First-principles data

| Crystal | Symmetry | Functional | ΔEf [eV atom⁻¹] |
|---|---|---|---|
| Mn2Ni2Sn3 | Pnma | r²SCAN | -0.09 |